DFT results

[r2SCAN] Ba₃MnN₄ [Pbca]: mean net atomic charge of Ba from Bader analysis = 1.39 e, mean net atomic charge of Mn from Bader analysis = 1.55 e, mean net atomic charge of N from Bader analysis = -1.43 e
[r2SCAN+U] Tl₂NpCl₆ [P2₁/c]: mean net atomic charge of Tl from Bader analysis = 0.79 e, mean net atomic charge of Np from Bader analysis = 2.34 e, mean net atomic charge of Cl from Bader analysis = -0.65 e
[r2SCAN] MoFe2 [Fd-3m]: mean net atomic charge of Mo from Bader analysis = 0.32 e, mean net atomic charge of Fe from Bader analysis = -0.16 e
[r2SCAN+U] LiCuRhF₆ [C2/c]: mean net atomic charge of Li from Bader analysis = 0.92 e, mean net atomic charge of Cu from Bader analysis = 1.48 e, mean net atomic charge of Rh from Bader analysis = 1.68 e, mean net atomic charge of F from Bader analysis = -0.68 e
[r2SCAN+U] LaTi(PO₄)₂ [C2]: mean net atomic charge of La from Bader analysis = 2.33 e, mean net atomic charge of Ti from Bader analysis = 2.15 e, mean net atomic charge of P from Bader analysis = 3.89 e, mean net atomic charge of O from Bader analysis = -1.53 e
[r2SCAN+rVV10] Ba₂InAsTe₅ [Cmc2₁]: mean net atomic charge of Ba from Bader analysis = 1.40 e, mean net atomic charge of In from Bader analysis = 0.80 e, mean net atomic charge of As from Bader analysis = 0.27 e, mean net atomic charge of Te from Bader analysis = -0.77 e
[r2SCAN] SrRuGa₄ [Pmma]: mean net atomic charge of Sr from Bader analysis = 1.34 e, mean net atomic charge of Ru from Bader analysis = -1.01 e, mean net atomic charge of Ga from Bader analysis = -0.08 e
[r2SCAN] Mg₆PdAu [I4/mmm]: mean net atomic charge of Mg from Bader analysis = 0.89 e, mean net atomic charge of Pd from Bader analysis = -2.64 e, mean net atomic charge of Au from Bader analysis = -2.68 e
[r2SCAN] Rb₂In₂B₂P₄O₁₆(OH)₂ [P1̄]: mean net atomic charge of Rb from Bader analysis = 0.90 e, mean net atomic charge of In from Bader analysis = 2.14 e, mean net atomic charge of H from Bader analysis = 0.62 e, mean net atomic charge of B from Bader analysis = 2.46 e, mean net atomic charge of P from Bader analysis = 3.89 e, mean net atomic charge of O from Bader analysis = -1.54 e
[r2SCAN] Pd₄CuAs₂ [P4/mmm]: mean net atomic charge of Pd from Bader analysis = -0.11 e, mean net atomic charge of Cu from Bader analysis = 0.28 e, mean net atomic charge of As from Bader analysis = 0.08 e
[r2SCAN] Cr2Ir3Zn [P4/mmm]: mean net atomic charge of Cr from Bader analysis = 1.01 e, mean net atomic charge of Ir from Bader analysis = -0.84 e, mean net atomic charge of Zn from Bader analysis = 0.50 e
[r2SCAN+rVV10] C13H17FO2 [C2]: mean net atomic charge of C from Bader analysis = 0.13 e, mean net atomic charge of H from Bader analysis = 0.07 e, mean net atomic charge of O from Bader analysis = -1.09 e, mean net atomic charge of F from Bader analysis = -0.70 e